crystal; space group; system; functional; remark; result; measured
BaVS3; P63/mmc; strained +4.5% in shear between [0001] and [1-100]; PBEsol; -; "density of states within about 0.2 eV of the Fermi level 0.719 states/eV per atom; spin polarisation near the Fermi level 81.60 %; largest spin moment on one atom 0.723 μB; energy relative to the unstrained cell 0.195 meV/atom; shear stress 0.091 GPa"; -
SiO2; I4/mmm; +1.5% biaxial strain in the (001) plane, other dimensions held; PBE; -; mean electron mass 0.57 m_e; SiO2 (amorphous): electron mass 0.5 m_e (film, tunnelling effective mass, thermally grown thin oxide, Fowler-Nordheim tunnelling)
SrNi2Ag3; P6/mmm; under biaxial strain of +0.5% in the (0001) plane; PBEsol; -; "lattice constant a 5.479 Å; lattice constant c 4.164 Å; density 8.107 g/cm³; mean distance to the nearest neighbour 2.706 Å; shortest distance from Sr to its first shell of neighbours 3.164 Å; longest distance from Sr to its first shell of neighbours 3.441 Å"; -
BaSrTi2O6; P4/mmm; -; PBEsol; doubtful; lowest optical phonon at the zone centre (negative if imaginary) -125.1 cm⁻¹; -
Ru3Co5; Pmm2; under biaxial strain of -3% in the (010) plane; LDA; -; volume 10.6 Å³/atom; -
Ga3B3N5As; P3m1; under biaxial strain of -1.6% in the (0001) plane; PBE+D3(BJ); doubtful; density of states within about 0.4 eV of the Fermi level 0.115 states/eV per atom; -
BiVBr6; -; sheet; WC; doubtful: the gap is so narrow that the bands may be crossed or inverted; computed band gap 0.09 eV; -
Bi3Se2S; P-3m1; -; PBE; -; computed band gap 0.00 eV; -